At the r2SCAN meta-GGA level, In_Pt (next to 5 Se and 1 Te) in Pt2Se3Te (C2/m) (1 out of 12) (remark: doubtful: it includes the strain energy of another functional's geometry) shows a substitution energy of -0.4 eV.
According to r2SCAN+SOC, S_N in Sc4Ge2N (I4/mmm) (1 out of 5) (remark: doubtful: it includes the strain energy of another functional's geometry) has a substitution energy of 2.4 eV.
According to DFT (PBEsol), Ba_Rb in Rb2TeO2F4 (I4/m) (1 out of 8) has a substitution energy of -1.7 eV.
According to r2SCAN-L, Se substituting for S (next to 5 Cd and 1 Sn) in Cd3SnS4 (P4/mmm) (1 in 16) (remark: doubtful: it includes the strain energy of another functional's geometry) has a substitution energy of 0.2 eV.
At the vdW-DF2 level, Zr_Ca in Sn3AlCa4 (C2/c) (1 out of 16) (remark: doubtful: it includes the strain energy of another functional's geometry) shows a substitution energy of 1.6 eV.
According to r2SCAN+rVV10, Ti_Fe in monoclinic FeAsO4 (P2_1/c) (1 out of 8) (remark: not the ground state; doubtful: it includes the strain energy of another functional's geometry) has a substitution energy of -4.5 eV.
According to DFT (PBEsol), Ti_V (site 2 of 2) in V2InYO8 (I-4m2) (1 out of 8) has a substitution energy of 1.3 eV.
According to DFT (PBEsol), Ge substituting for Sn in Ga2SnBi2 (I4/mmm) (1 in 5) has a substitution energy of 0.3 eV.
According to DFT (PBEsol), Hf_W (site 1 of 2) in MoW2TaP4 (P3m1) (1 out of 8) has a substitution energy of -1.7 eV.
At the HSE06 hybrid DFT level, Ta_Ge in A15 Nb3Ge (1 out of 8) shows a substitution energy of 0.6 eV.
According to DFT-LDA, Cd_Cr in C15 Cr2Nb (1 out of 16) (remark: doubtful: it includes the strain energy of another functional's geometry) has a substitution energy of 1.7 eV.
At the SevenNet-0+D3(BJ) (machine-learned potential) level, Ga_In in InOsCa2O6 (P2_1/c) (1 out of 4) (remark: not the ground state) shows a substitution energy of -0.4 eV.